First-principles data

Au2BaP4 (Fddd), +1% (010) biaxial strain; r²SCAN; calculated Eg 0.46 eV
MgCdSSe (P3m1), at 2 GPa; r²SCAN (remark: without LO-TO splitting); highest optical phonon frequency at Γ 330 cm^-1
BaAl2AuZn (I4mm); r²SCAN; out-of-plane (c-axis) ρλ product 22.31 10⁻¹⁶ Ω m²
InAl5As3Bi3 (P3m1); PBEsol; E_form -0.07 eV/atom
Sn2MoS2Se4 (P-3m1); LDA (VWN); electronic DOS in a window of about ±0.2 eV centered on the Fermi energy 0.543 states/eV per atom; largest atomic spin magnetic moment 0.000 μ_B
CuTa2Zr2 (I4/mmm); HSE06 (remark: doubtful: it includes the strain energy of another functional's geometry); E_form 0.01 eV/atom
Ba2CuZn (P4/mmm); r2SCAN+D3(BJ); E_form 0.03 eV/atom
GaInTi2Zn2 (P-6m2); HSE06; calculated Eg 0.00 eV
CMoNTa (P31m); PET-OMat-S (machine-learned potential); elastic constant C44 161.2 GPa; Poisson's ratio (Hill) 0.284; polycrystalline P-wave velocity 6.697 km s⁻¹; polycrystalline transverse sound velocity 3.680 km s⁻¹; Debye temperature from elastic constants 543.1 K
ordered KBr0.5Cl0.5 (P-6m2); r²SCAN; calculated Eg 5.03 eV
CaBi2O6 (P-31m); HSE06; V/N 14.7 Å^3/atom
Pt3S4Se4 (R3); r²SCAN; electronic DOS in a window of about ±0.4 eV centered on the Fermi energy 0.494 states/eV per atom; highest zone-center phonon frequency of the computed cell 346.4 cm^-1